Simulation summary

formula; symmetry; system; functional; remark; result
B3 AlAs; -; Sb replacing Al, neutral charge state; PBEsol (partly with r2SCAN force constants) + T-matrix and Boltzmann transport; "the same calculation in r2SCAN missed its lab check; from a small supercell, whose images affect the defect strongly"; "κ_lat(300 K) at a defect concentration of 1×10¹⁷ cm⁻³ 69.7 W/m·K; phonon thermal conductivity at 300 K and a defect density of 1 × 10¹⁸ cm⁻³ 64.3 W/m·K; κ_L at 300 K with 1 × 10¹⁹ defects/cm³ 46.6 W/m·K; k_ph (300 K, defect conc. 1e20 cm⁻³) 20.6 W/m·K; κ_L at 300 K with 1 × 10²¹ defects/cm³ 6.00 W/m·K"
amorphous oxide with a metal composition of In:Ga:Zn = 1:2:1; -; "O atom (bonded to 1 Ga and 3 Zn; 3.49 Å from the defect) at interstitial H (charge -1; as a hydroxyl; nearest metals Ga at 2.5 Å, Ga at 2.6 Å, Ga at 2.6 Å, Ga at 2.6 Å and In at 2.6 Å)"; LAK on r2SCAN geometries; "such values missed their lab check; a learned potential made the glass; metals trap two of the electrons, and in HSE06 such forms are almost never as stable as charge +1"; ¹⁷O quadrupolar coupling constant C_Q 2.03 MHz
aqueous GeH2(SiH3)-OH + H3PO4 reaction (Ge–O cleavage, SiGe cluster model); -; 3 additional explicit H₂O, etchant at 1 mol L⁻¹, associative reaction path; LC-ωPBE-D3(BJ)/SMD//B3LYP-D4; this method missed its lab check; "Δ‡G at 25 °C (greatest increase from the reactants or any preceding local minimum) 45.0 kJ mol⁻¹; lg(k/s⁻¹) per bond from Eyring theory at 25 °C and c(etchant) = 1 mol/L 4.9"
56° (-1 1 -10)/(1 0 1) asymmetric grain boundary in C11b MoSi2; -; -; LAK + Landauer transport; "the same calculation in r2SCAN missed its lab check on pure metals' clean boundaries; a form of nearly equal energy has another resistance; sensitive to the cell, as the crystal has few channels"; "RA product 28.6 fΩ m²; mean electron reflection probability for incidence from the (-1 1 -10) grain 76.6 %; mean electron reflection probability for incidence from the (1 0 1) grain 76.3 %; Landauer conductance per unit cross-sectional area 0.02674 ×10¹⁵ S/m²"
CBrI2⁻ formation by electron attachment to gas-phase CBrI3 with loss of a neutral iodine atom; -; -; B2GP-PLYP-D3(BJ)//ωB97X-D3(BJ); not checked against measurements; thermodynamic threshold energy at 0 K -0.66 eV
R3m phase of InGaZnO4 with antimony impurities occupying 4% of the gallium lattice sites (4.9×10²⁰ per cm³); -; host crystal with unmixed Ga and Zn layers at its undoped r2SCAN lattice constants, regularly spaced neutral dopants, without spin-orbit effects; LAK on r2SCAN geometries; not checked against measurements; "zone-folding-corrected conduction-band group velocity relative to the undoped band's, at the Fermi level that one electron per dopant would give 0.90; spectral weight of the unfolded conduction band at the level corresponding to one electron per dopant 79 %; Sb contribution to the conduction band at the energy reached by filling it with one electron per dopant 4.0 %; wavefunction weight of the undoped conduction band on the replaced atom, at the nominal Fermi level for one electron per impurity atom 0.7 %"
AlPt; P213; Al vacancy; RPBE; the same calculation in r2SCAN missed its lab check on diffusion in compounds; E_f,eff (300 °C, stoichiometric composition) 1.47 eV
the gas-phase silylation TaBr5 + SiH2Cl2 → Ta(SiHCl2)Br4 + HBr; -; -; ωB97M-V//ωB97X-D3(BJ); not checked against measurements; Δ‡H at 298 K (singlet PES, referenced to separated reactants) 138.8 kJ mol⁻¹
OH-terminated Si(111) (one OH per surface Si atom); -; "Mo atom (in ClMoO2; bonded to 2 O and Cl, and to O of the surface) of the adsorbed product of the step O-H* + MoO2Cl2 → O-MoO2Cl* + HCl, at a coverage of 0.87/nm²"; HSE06 ΔSCF on r2SCAN+rVV10 geometries; "its lab check passed, but had no case like this; an idealized termination; its calibration, in a metal, may not carry over; the product may have lower forms; less sure, as electrons probably drifted into a level that the hole pulls down; functionals disagree widely; less sure for a transition metal in a compound"; Mo 3d5/2 BE (vs. E_vac of the adsorbate-free surface, one-point calibration to experiment) 236.91 eV
gaseous ReF3⁻; -; anion of: rhenium trifluoride; ωB97M-V//ωB97X-D3(BJ); -; ground-state multiplicity 4
reaction Ru(EtCp)(dmpd)* + O* → Ru(cyclo[C(CHCH3)CHCHCHCH])(dmpd)* + OH* on Ru(10-11); -; dmpd: 2,4-dimethylpentadienyl; RPBE//rev-vdW-DF2; "this method puts whole depositions too far uphill; close to its periodic image, so may depend on the cell's size"; Δ_rE for separately adsorbed species -1.23 eV
wurtzite AlN; -; Na interstitial defect, 1E20 defects/cc, defect charge +1, free-carrier scattering off; PBEsol (partly with r2SCAN force constants) + T-matrix and Boltzmann transport; "the same calculation in r2SCAN missed its lab check on dopants that give free carriers; the defect's scattering is probably a little low"; "lattice thermal conductivity perpendicular to the c axis at 300 K 198 W/m·K; lattice thermal conductivity along the c axis at 300 K 176 W/m·K"
bixbyite In2O3; Ia-3; Cu replacing In, charge +1, spin 3/2, on the In site with 6 O at a mean 2.18 Å, about C1 symmetry, nucleus: Cu with 6 O at 1.99 to 2.08 Å, part of the defect and with the most spin; HSE06; "transition-metal guests' couplings missed their lab check; the ground state is unsure; much of the isotropic part may be the PAW potential's error; the orbital term is left out, and may be large"; "copper-63 hyperfine interaction along the principal axis of weakest coupling -195 MHz; ⁶³Cu principal hyperfine coupling constant (intermediate in magnitude) -208 MHz; ⁶³Cu hyperfine A-tensor eigenvalue with the largest absolute value -246 MHz; A_iso^core(⁶³Cu) -107 MHz"
AsGa; F-43m; Ge on Ga's site at the antiphase boundary on (110), with an in-plane translation away from the ideal structure, q = +1; HSE06 on r2SCAN geometries (VASP); not checked against measurements; segregation energy at the site closest to the fault plane (negative = bound) -0.375 eV
gas-phase reaction SeEt2 + H2O → SeEt(OH) + C2H6; -; -; PBE0-D3(BJ); "not checked against measurements; the barrier from the reactants' complex may be much higher"; "enthalpy of activation, ΔH‡, at T = 298 K for a single step, with separated reactants as the zero of enthalpy 338.7 kJ mol⁻¹; entropy of activation at 298 K and 1 bar (elementary step, from separated reactants) -137 J/(mol K)"
clean (110) surface of tungsten; -; "(cyclopentadienyl)tris(dimethylamido)hafnium adsorbed on a full inhibitor layer of methanethiol (bound by MeSH → CH3S* + ½ H2; 8.1 per nm²), 1.48 nm² supercell"; r2SCAN+rVV10; not checked against measurements; non-dissociative adsorption energy (negative if bound) -0.75 eV
reaction Al(Me-amd)(CH3)* → Al(CH3)* + Me-amd* on Rh(111); -; Me-amd: N,N'-dimethylacetamidinate; optB88-vdW//rev-vdW-DF2; the same calculation in rev-vdW-DF2 missed its lab check; activation energy from the adsorbed reactant 0.41 eV
amorphous indium zinc oxide with an atomic In:Zn ratio of 1:2; -; "Zn atom (neighbours O at 1.98, 1.99, 2.03, 2.07 and 2.20 Å; nearest metal Zn at 2.78 Å; 4.38 Å from the defect) at interstitial H (charge 0; as H on metal; nearest metals Zn at 1.7 Å, Zn at 1.8 Å, Zn at 2.5 Å, Zn at 3.1 Å and In at 3.3 Å)"; r²SCAN; "a learned potential made the glass; the structure isn't a minimum in HSE06; the isotropic part lacks core polarization; this form is never the stable one in HSE06"; "isotropic value of the ⁶⁷Zn hyperfine A tensor -12.6 MHz; ⁶⁷Zn HFC tensor principal value of least magnitude -7.9 MHz; ⁶⁷Zn hyperfine coupling A_yy (intermediate-magnitude principal value) -12.2 MHz; principal ⁶⁷Zn hyperfine coupling constant of largest magnitude -17.7 MHz"
CuAu-I Ga0.5Al0.5As; -; Cu replacing Ga, alloy with ordered site occupancies; HSE06; "may be too deep; less sure for a partly filled d or f shell; this method missed its lab check"; "(1-/0) thermodynamic transition level above the valence band edge 0.34 eV; (1-/0) thermodynamic transition level below the conduction band edge 1.51 eV; (2-/1-) thermodynamic transition level above the valence band edge 0.78 eV; (2-/1-) thermodynamic transition level below the conduction band edge 1.07 eV"
dissociative electron capture by AlCl(SH) in the gas phase giving AlCl + SH⁻; -; -; PBE0-D3(BJ)//ωB97X-D3(BJ); not checked against measurements; thermodynamic threshold energy at 0 K -0.04 eV
Al2O3; R-3c; corundum-type structure, in uniaxial strain normal to (0001), lateral lattice held; PBEsol; "not checked against measurements; in r2SCAN an instability sets in before the peak"; "theoretical strength in uniaxial strain, taken at the first true-stress peak 59.8 GPa; ε_eng at peak tensile stress 19.3 %"
amorphous oxide with a metal composition of In:Ga:Zn = 3:1:1; -; "In atom (with a share of the trapped electrons; neighbours O at 2.11, 2.24, 2.27 and 2.31 Å; nearest metal In at 2.85 Å; 1.9 Å from the defect) at an O vacancy (charge 0; the missing O was bonded to 4 In; nearest metals In at 1.9 Å, In at 2.0 Å, In at 2.6 Å, In at 2.6 Å and In at 3.6 Å)"; HSE06 on r2SCAN geometries; "such values missed their lab check, which had only other elements; a learned potential made the glass"; "QCC C_Q for In-115 230 MHz; electric-field-gradient (EFG) asymmetry η 0.70"
reaction Zr(Cp)* → Zr(cyclo[CCHCHCHCH])* + H* on Si-terminated ZrSi2(021) (axes c < a < b); -; -; RPBE//rev-vdW-DF2; -; activation energy from the adsorbed reactant 2.05 eV
3:1:2 amorphous In-Ga-Zn oxide (In:Ga:Zn atomic ratio); -; -; HSE06; a learned potential made the glass; "In share of the HOMO 2 %; Ga share of the HOMO 1 %; Zn share of the HOMO 12 %; O share of the HOMO 85 %"